rev-vdW-DF2 gives adsorbed PF₃ on the mixed Ru/Si-terminated (110) surface of CsCl-type RuSi with a precoverage of 12.3 Si atoms per nm² (supercell area of 0.97 nm²) a shortest bond from adsorbate P to surface Si of 2.27 Å and a longest F-P bond length within the adsorbate of 1.72 Å.